| formula | symmetry | system | method | remark | smallest-magnitude principal value of the ¹⁷⁷Hf hyperfine tensor [MHz] | hafnium-177 hyperfine interaction tensor eigenvalue with the middle absolute value [MHz] | ¹⁷⁷Hf principal hyperfine coupling constant (largest in magnitude) [MHz] |
|---|---|---|---|---|---|---|---|
| monoclinic HfO2 | P21/c | Si on Hf's site next to W on Hf's site, charge -2, spin 1, about C1 symmetry, nucleus: Hf with 7 O at 2.07 to 2.22 Å, 3.16 Å from the atom with the most spin | hybrid DFT (HSE06) | hardly checked against measurements for such a metal; may be spin-contaminated; the isotropic part lacks core polarization | 10.7 | 10.9 | 11.3 |
| ordered Hf0.5Zr0.5O2 | Pc | Mn_Hf, polar orthorhombic phase, Hf and Zr in alternate (001) planes, charge +1, spin 2, about C1 symmetry, nucleus: Hf with 7 O at 2.02 to 2.35 Å, 3.32 Å from the atom with the most spin | hybrid DFT (HSE06) | hardly checked against measurements for such a metal; a state with opposed spins is lower; the ground state is unsure; the isotropic part lacks core polarization | 2.32 | 2.48 | 3.19 |